With optB88-vdW//rev-vdW-DF2, we obtain for the reaction MoCp(CO)2(NO)* → Mo(cyclo[CCHCHCHCH])(CO)2(NO)* + H* on Mo(110) precovered with 1.7 (Cp) per nm² (1.75 nm² cell) (remark: the same calculation in rev-vdW-DF2 missed its lab check on clean surfaces' barriers; the barrier may be too high, as the path starts above the reactants' lowest state; the clean surface's value is doubtful) a difference in gas-referenced transition-state energy between the covered and clean surfaces (covered − clean) of 0.16 eV.